{"formula": "gas-phase dissociative ionization e⁻ + MoCp2H2 → MoCp2H + H⁺ + 2 e⁻", "xc": "ωB97M-V//ωB97X-D3(BJ)", "remark": "not checked against measurements", "thermochemical threshold energy at 0 K [eV]": 16.22}
{"formula": "loss of H⁻ from CH2SH on gas-phase electron attachment to leave neutral H2CS", "case": "parent molecule: sulfanylmethyl radical", "xc": "r2SCAN-D4//ωB97X-D3(BJ)", "remark": "not checked against measurements", "thermochemical threshold energy at 0 K [eV]": 1.41}
{"formula": "gas-phase dissociative ionization e⁻ + HfCl2(NEtMe) → HfCl2 + NEtMe⁺ (rearranged) + 2 e⁻", "xc": "B2GP-PLYP-D3(BJ)//ωB97X-D3(BJ)", "remark": "not checked against measurements; spin-contaminated", "thermochemical threshold energy at 0 K [eV]": 9.36}
{"formula": "gas-phase dissociative electron attachment e⁻ + Ti(NMe2)4 → Ti(NMe2)3⁻ + NMe2", "xc": "r2SCAN-D4//ωB97X-D3(BJ)", "remark": "not checked against measurements; a ground state's spin is unsure", "thermochemical threshold energy at 0 K [eV]": 3.32}
{"formula": "gas-phase dissociative ionization e⁻ + NHiPr → NiPr + H⁺ + 2 e⁻", "case": "parent molecule: isopropylaminyl radical", "xc": "r2SCAN-D4//ωB97X-D3(BJ)", "remark": "not checked against measurements", "thermochemical threshold energy at 0 K [eV]": 17.17}
{"formula": "loss of Cl⁻ from CoCl2Br on gas-phase electron attachment to leave neutral CoClBr", "xc": "ωB97M-V//ωB97X-D3(BJ)", "remark": "not checked against measurements", "thermochemical threshold energy at 0 K [eV]": -1.95}
{"formula": "the gas-phase dissociative electron attachment e⁻ + OsMe4 → OsMe3⁻ + CH3", "xc": "ωB97M-V//ωB97X-D3(BJ)", "remark": "not checked against measurements", "thermochemical threshold energy at 0 K [eV]": 2.20}
{"formula": "gas-phase dissociative electron attachment e⁻ + Ni(CO)3(SMe2) → Ni(CO)3⁻ + Me2S", "xc": "ωB97M-V//ωB97X-D3(BJ)", "remark": "not checked against measurements", "thermochemical threshold energy at 0 K [eV]": -0.15}
{"formula": "gas-phase dissociative electron attachment e⁻ + BCl3(OMe2) → BCl2(OMe2) + Cl⁻", "xc": "r2SCAN-D4//ωB97X-D3(BJ)", "remark": "not checked against measurements", "thermochemical threshold energy at 0 K [eV]": 1.17}
{"formula": "gas-phase dissociative electron attachment e⁻ + SnEtCl2 → SnEtCl⁻ + Cl", "xc": "r2SCAN-D4//ωB97X-D3(BJ)", "remark": "not checked against measurements", "thermochemical threshold energy at 0 K [eV]": 1.49}
{"formula": "formation of rearranged Co(SiH3)(CO)2⁺ from Co(SiH3)(CO)3 by electron impact in the gas phase (other products: CO + 2e⁻)", "xc": "r2SCAN-D4//ωB97X-D3(BJ)", "remark": "not checked against measurements; the double hybrid and the other functionals disagree", "thermochemical threshold energy at 0 K [eV]": 9.38}
{"formula": "dissociative (e,2e) ionization of gas-phase BF3(OH2) to H2O⁺ and neutral BF3", "xc": "B2GP-PLYP-D3(BJ)//ωB97X-D3(BJ)", "remark": "not checked against measurements", "thermochemical threshold energy at 0 K [eV]": 12.76}
{"formula": "reaction COS(g) + e⁻ → CO⁺(g) + S⁻(g) + e⁻", "xc": "ωB97M-V//ωB97X-D3(BJ)", "remark": "not checked against measurements", "thermochemical threshold energy at 0 K [eV]": 15.29}
{"formula": "gas-phase dissociative electron attachment e⁻ + ZrF4(NCMe) → ZrF3(NCMe)⁻ (rearranged) + F", "case": "NCMe: acetonitrile", "xc": "r2SCAN-D4//ωB97X-D3(BJ)", "remark": "not checked against measurements", "thermochemical threshold energy at 0 K [eV]": 4.18}
{"formula": "gas-phase ion-pair formation e⁻ + MoCpCl(CO)2 → MoCpCl(CO)⁻ + CO⁺ + e⁻", "xc": "ωB97M-V//ωB97X-D3(BJ)", "remark": "not checked against measurements; a ground state's spin is unsure", "thermochemical threshold energy at 0 K [eV]": 14.12}
{"formula": "gas-phase dissociative ionization e⁻ + W(NMe2) → W⁺ + NMe2 + 2 e⁻", "xc": "r2SCAN-D4//ωB97X-D3(BJ)", "remark": "not checked against measurements", "thermochemical threshold energy at 0 K [eV]": 10.93}
{"formula": "gas-phase dissociative electron attachment e⁻ + BMe2Cl → BMeCl⁻ + CH3", "xc": "CCSD(T)//ωB97X-D3(BJ)", "remark": "not checked against measurements", "thermochemical threshold energy at 0 K [eV]": 3.74}
{"formula": "gas-phase ion-pair formation e⁻ + Ga(CH2tBu)Cl2 → Ga(CH2tBu)Cl⁺ + Cl⁻ + e⁻", "xc": "B2GP-PLYP-D3(BJ)//ωB97X-D3(BJ)", "remark": "not checked against measurements", "thermochemical threshold energy at 0 K [eV]": 7.36}
{"formula": "dissociative electron capture by gaseous BHCl2 to give BHCl⁻ and atomic chlorine", "xc": "CCSD(T)//ωB97X-D3(BJ)", "remark": "not checked against measurements", "thermochemical threshold energy at 0 K [eV]": 4.46}
{"formula": "gas-phase dissociative ionization e⁻ + SH(OEt) → S(OEt) + H⁺ + 2 e⁻", "xc": "PBE0-D3(BJ)//ωB97X-D3(BJ)", "remark": "not checked against measurements", "thermochemical threshold energy at 0 K [eV]": 16.78}
{"formula": "electron-impact ion-pair formation from gas-phase Al(CF3)Cl yielding AlCl⁺ and CF3⁻", "xc": "r2SCAN-D4//ωB97X-D3(BJ)", "remark": "not checked against measurements", "thermochemical threshold energy at 0 K [eV]": 8.87}
{"formula": "gas-phase DEA channel Ir(PF3)2 + e⁻ → Ir(PF3)⁻ + PF3", "xc": "ωB97M-V//ωB97X-D3(BJ)", "remark": "not checked against measurements; a ground state's spin is unsure", "thermochemical threshold energy at 0 K [eV]": 0.41}
{"formula": "the gas-phase ion-pair formation e⁻ + SiFCl2Br → SiFClBr⁺ + Cl⁻ + e⁻", "xc": "CCSD(T)//ωB97X-D3(BJ)", "remark": "not checked against measurements", "thermochemical threshold energy at 0 K [eV]": 9.23}
{"formula": "the gas-phase dissociative ionization e⁻ + CH2FCHF2 → CHF2 + CH2F⁺ + 2 e⁻", "case": "parent molecule: 1,1,2-trifluoroethane", "xc": "r2SCAN-D4//ωB97X-D3(BJ)", "thermochemical threshold energy at 0 K [eV]": 12.89}
{"formula": "gas-phase ion-pair formation e⁻ + Cu(acac)(PH3) → Cu(acac)⁻ + PH3⁺ + e⁻", "case": "acac: acetylacetonato", "xc": "B2GP-PLYP-D3(BJ)//ωB97X-D3(BJ)", "remark": "not checked against measurements", "thermochemical threshold energy at 0 K [eV]": 10.92}
{"formula": "the gas-phase ion-pair formation e⁻ + BBr3(OMe2) → BBr2(OMe2)⁺ + Br⁻ + e⁻", "xc": "B2GP-PLYP-D3(BJ)//ωB97X-D3(BJ)", "remark": "not checked against measurements", "thermochemical threshold energy at 0 K [eV]": 6.05}
{"formula": "gas-phase dissociative electron attachment e⁻ + BCl(NEtMe) → BCl + NEtMe⁻", "xc": "B2GP-PLYP-D3(BJ)//ωB97X-D3(BJ)", "remark": "not checked against measurements", "thermochemical threshold energy at 0 K [eV]": 3.19}
{"formula": "gas-phase DEA pathway from GaBr3(C2H4) to Br plus a GaBr2(C2H4)⁻ ion consisting of weakly bound subunits", "xc": "r2SCAN-D4//ωB97X-D3(BJ)", "remark": "not checked against measurements", "thermochemical threshold energy at 0 K [eV]": 0.76}
{"formula": "gas-phase EI fragmentation VO2Br + e⁻ → [VO2]⁺ + Br + 2e⁻", "xc": "ωB97M-V//ωB97X-D3(BJ)", "remark": "not checked against measurements", "thermochemical threshold energy at 0 K [eV]": 12.15}
{"formula": "fragmentation of gaseous Ti(SiCl3)Cl3 into TiCl3 and SiCl3⁻ upon electron capture", "xc": "PBE0-D3(BJ)//ωB97X-D3(BJ)", "remark": "not checked against measurements", "thermochemical threshold energy at 0 K [eV]": -1.11}
{"formula": "dissociative electron capture by gaseous NbFCl3 to give NbFCl2⁻ and atomic chlorine", "xc": "ωB97M-V//ωB97X-D3(BJ)", "remark": "not checked against measurements", "thermochemical threshold energy at 0 K [eV]": 2.27}
{"formula": "gas-phase dissociative ionization e⁻ + InF3(thf) → InF2(thf)⁺ + F + 2 e⁻", "case": "thf: tetrahydrofuran", "xc": "r2SCAN-D4//ωB97X-D3(BJ)", "remark": "not checked against measurements", "thermochemical threshold energy at 0 K [eV]": 11.96}